Computed values

compound & symmetry & case & method & result \\
\hline
Ta11Cr & Cmmm & -0.8% biaxial strain in the (100) plane & PET-OMat-S (machine-learned potential) & total energy per atom referenced to zero strain 1.311 meV atom⁻¹; average in-plane normal stress (+ tensile, − compressive) -1.456 GPa \\
palladium monogermanide & P63/mmc & - & PET-OMAD-S (machine-learned potential) & G_Hill 31.18 GPa; Hill-averaged Young's modulus 86.82 GPa; relative total energy (Pnma phase taken as zero) 108.9 meV atom⁻¹; Poisson's ratio (Hill) 0.392 \\